Computed values

Task: estimate the MS1 result for triclinic HgGa₇P₄As₄ in P1 (distant dopant pair).
Answer: calculated largest E_g near the Fermi energy 0.223 eV and calculated energy separation between the highest filled and lowest empty states 0.223 eV

Task: estimate the DFT-HSE06 result for tetragonal Ga₂GeSe in I4̄2d.
Answer: a-axis lattice constant 5.749 Å, lattice parameter c 11.63 Å, crystallographic density D_x 5.030 g/cm3, avg. NN distance r_NN 2.466 Å and minimum nearest-neighbour distance 2.432 Å

Q: What does DFT-r2SCAN give for trigonal RhNaK₂H₆ in P3̄m1?
A: The a-axis lattice constant is 5.824 Å and the lattice parameter c is 5.626 Å.

Task: estimate the r2SCAN+D3(BJ) result for chlorine at the selenium position (Cl_Se) (site 2 of 6) in trigonal Zr₃HfSe₆Te₂ in P3m1 (1 out of 24).
Answer: electronic density of states near the Fermi level (within about 0.4 eV) 0.236 states/eV per atom

Task: estimate the MACE-MPA-0+D3(BJ) (machine-learned potential) result for a neutral potassium monovacancy (V_K) (site 2 of 2) in monoclinic K₂RbCsCl₄ in P2/m (vs. pure elements, 32 atoms/cell).
Answer: E_f 3.63 eV

Q: What does DFT-HSE06 give for orthorhombic CuYO₃ in Pnma?
A: The calculated largest E_g near the Fermi energy is 1.644 eV and the calculated energy separation between the highest filled and lowest empty states is 1.644 eV.

Q: What does DFT-PBEsol give for trigonal Cu₂SrSe₂(112̄0) surface in P3̄m1 (6.2 Å thick film)?
A: The surface energy per unit area is 0.45 J m-2.

Task: estimate the DFT-PBEsol result for tetragonal ordered Ta₀.₅Nb₀.₅C(001) surface in I4₁/amd (11.1 Å thick film).
Answer: vacuum work function 3.76 eV

Q: What does DFT-PBEsol give for tetragonal Y₂Ba₂Ge₂O(100) surface in I4/mmm (4.6 Å thick film)?
A: The EA is 2.10 eV.

Q: What does PBEsol+U give for As substituting for S in NpOS in P4/nmm (1 in 8) (remark: doubtful)?
A: The electronic density of states near the Fermi level (within about 0.4 eV) is 0.458 states/eV per atom and the spin polarisation of the electronic states near the Fermi level is 35.11 %.

Q: What does r2SCAN+D4 give for the (100) surface of Cs2Rb2OAt2 in I4/mmm (8.5 Å film)?
A: The surface energy per unit area is 0.20 J m-2.

Task: estimate the DFT-r2SCAN result for zinc at the gallium position (Zn_Ga) (3-fold site) in hexagonal Ga₅InSr₃Ba₂ in P6̄m2 (1 out of 20).
Answer: substitution energy 0.45 eV

Task: estimate the DFT-HSE06 result for a neutral tungsten monovacancy (V_W) in a sheet of MoWS₂Te₂ (36-atom simulation cell) (remark: doubtful).
Answer: EA 4.18 eV

Q: What does DFT-PBEsol give for monoclinic Cs₂HOCl in P2₁/m?
A: The average electron effective mass is 0.39 m_0.

Task: estimate the DFT-r2SCAN result for a neutral aluminum antisite on the ruthenium site (Al_Ru) (8-fold site) in tetragonal Al₅FeRu₄ in P4/mmm (40-atom simulation cell).
Answer: spin polarisation of the electronic states near the Fermi level -14.23 % and highest spin moment of any atom 2.928 μ_B

Task: estimate the r2SCAN+rVV10+SOC result for the (10-10) surface of Zr3RuRh2 in P-3m1 (8.0 Å film).
Answer: vacuum work function 3.73 eV

Q: What does r2SCAN+SOC give for tetragonal Ga₄Ir₅Ru(101) surface in P4/mmm (11.2 Å thick film) (remark: doubtful: it includes the strain energy of another functional's geometry)?
A: The surface energy per unit area is 1.99 J m-2.

Q: What does MACE-MPA-0 (machine-learned potential) give for orthorhombic ordered Ga₀.₅Al₀.₅N(100) surface in Pca2₁ (10.9 Å thick film)?
A: The surface energy per unit area is 1.75 J m-2.

Task: estimate the DFT-HSE06 result for a neutral Te interstitial in Cd5Zn2Te7 in R3m (42-atom cell, from the pure elements) (remark: doubtful: it includes the strain energy of another functional's geometry).
Answer: E_f 1.71 eV

Task: estimate the DFT (LDA) result for zinc at the nickel position (Zn_Ni) (site 5 of 6) in tetragonal Sn₄Ni₁₅Sb in P4/mmm (dopant: Zn, 3.33%) (remark: doubtful: the average over energy may be far from the value at the Fermi level itself, and can even change the other way).
Answer: electronic density of states near the Fermi level (within about 0.4 eV) 0.625 states/eV per atom

Q: What does PET-OMat-S (machine-learned potential) give for the (110) surface of CoNi2Cu in P4/mmm (5.2 Å film)?
A: The surface energy per unit area is 2.31 J m-2.

Task: estimate the DFT-HSE06 result for tetragonal MoLu₂O₆(101) surface in I4̄2m (3.9 Å thick film).
Answer: surface energy per unit area 0.57 J m-2

Q: What does DFT-r2SCAN give for the (010) surface of LiMgInO3 in Imm2 (8.6 Å film)?
A: The calculated E_g^dir is 2.838 eV.

Task: estimate the DFT-PBEsol result for nitrogen at the oxygen position (N_O) (5-fold site) in monoclinic TiLa₂MgO₆ in C2/m (1 out of 18).
Answer: calculated largest E_g near the Fermi energy 2.347 eV and calculated energy separation between the highest filled and lowest empty states 0.332 eV

Q: What does DFT-r2SCAN give for a neutral oxygen monovacancy (V_O) (next to 1 H and 1 S) in monoclinic H₂ZnSO₅ in C2/c (36-atom simulation cell)?
A: The calculated largest E_g near the Fermi energy is 4.463 eV and the calculated energy separation between the highest filled and lowest empty states is 4.463 eV.

Task: estimate the DFT-PBEsol result for the (311) surface of L12 Pt3Sn in Pm-3m (4.8 Å film).
Answer: electronic density of states near the Fermi level (within about 0.2 eV) 0.744 states/eV per atom

Task: estimate the DFT-r2SCAN result for cadmium at the scandium position (Cd_Sc) in orthorhombic ZrCuScSe₄ in Imma (1 out of 4).
Answer: calculated energy separation between the highest filled and lowest empty states 0.000 eV

Q: What does DFT-PBEsol give for SrIrNiZn in R3m?
A: The C13 is 26.71 GPa, the C33 is 107.9 GPa, the C44 is 15.85 GPa, the isotropic Poisson ratio (VRH) is 0.323, the polycrystalline longitudinal sound velocity is 3.876 km s⁻¹ and the aggregate shear-wave velocity V_S is 1.982 km s⁻¹.

Task: estimate the DFT-HSE06 result for Li2MgZrSe4 in P2/m.
Answer: hole effective mass m_h* harmonically averaged over directions 0.445 m_0

Task: estimate the PBEsol+D3 result for monoclinic Cd₅SSe₂Te₂(010) surface in Cm (4.4 Å thick film).
Answer: EA 3.49 eV

Task: estimate the DFT-PBEsol result for a neutral gold antisite on the aluminum site (Au_Al) (5-fold site) in tetragonal Al₆AuBa in P4/mmm (32-atom simulation cell).
Answer: electronic density of states near the Fermi level (within about 0.4 eV) 0.271 states/eV per atom

Task: estimate the HSEsol result for the (110) surface of Fe4Pd4Ni in I4/mmm (11.4 Å film).
Answer: vacuum work function 4.24 eV